Calculated properties

1. amorphous SiO₂ with 4.1 OH per 100 Å² of surface, MoF6 adsorbed on a full inhibitor layer of bis(dimethylamino)dimethylsilane (bound by SiMe2(NMe2)2 + H* → SiC4H12N* + C2H7N; 2.1 per nm²), less one molecule per cell,, 1.45 nm² cell, gas at 10 Pa: transition-state theory on rev-vdW-DF2//r²SCAN+rVV10 (remark: not checked against measurements; its electronic state is in doubt; one patch of a glass that a learned potential made; the reference layer relaxed to a lower form; the slab has a lower form; with estimated vibrations) log10 θ_mol,eq (fractional, non-reactive) at 400 °C -9.2